Compound; Symmetry; Functional; Calculated energy band gap [eV]
SrLa2MnAl2O9; I4/mmm; HSE06 hybrid DFT; 3.50
Cu4I3Br; I-42m; HSE06 hybrid DFT; 2.53
triclinic InNbTe₃; P1̄; r²SCAN+rVV10; 0.00
monoclinic CuIr₂O₅; P2₁; r2SCAN meta-GGA; 0.00